Computed values

formula & space group & functional & density [g/cm³] & mean distance to the nearest neighbour [Å] & lattice constant a [Å] & lattice constant c [Å] & mean distance from the Ga site to its first shell of neighbours [Å] \\
\hline
Ga$_{4}$PBiSb$_{2}$ & R3m, No. 160 & r²SCAN & 5.781 & 2.557 & 4.260 & 41.81 & 2.609 \\